First-principles data

Crystal  Case  Functional  Remark  Arrhenius E_a for molecular desorption at 250 °C [eV]  log₁₀ of the Arrhenius prefactor for desorption of the intact molecule, in s⁻¹, at 250 °C  log10 of the first-order rate constant for molecular desorption in s⁻¹ at 150 °C  log10 of the first-order rate constant for molecular desorption in s⁻¹ at 250 °C  log10 of the first-order rate constant for molecular desorption in s⁻¹ at 350 °C
TiN (100), bare  GaCl3 adsorbed on a full inhibitor layer of aniline (bound by aniline → C6H6N* + ½ H2; 4.5 per nm²), A = 1.78 nm² per cell  transition-state theory on r²SCAN+rVV10  not checked against measurements; its electronic state is in doubt; with estimated vibrations  0.90  17.5  6.7  8.8  10.2